Crystal	Symmetry	Case	Functional	E_ads(H₂O, molecular) (MLIP energies and geometries) [eV]
trigonal Sc₃Cu₂Ga	P3̄m1	(112̄0)-oriented surface	PET-MAD	-1.02
famatinite-type Cu₃SbSe₄	-	(102)-oriented surface	PET-MAD	-0.46
monoclinic HfAu₉	C2/m	(113)-oriented surface	PET-MAD	-1.28
Ti4TaIr	C2/m	(010) surface	PET-MAD	-0.91
cubic perovskite BaNbO₃	-	(100)-oriented surface	PET-MAD	-1.09